We ran HSE on AgGe2BO6 (C2/c) and found that its theoretical least direct gap is 3.60 eV and its theoretical band gap with spin-orbit coupling is 3.53 eV.

When the lithium holmium antimonide Li3HoSb2 (P-3m1) is calculated with HSE (remark: 4f levels left out), the theoretical least direct gap is 1.38 eV.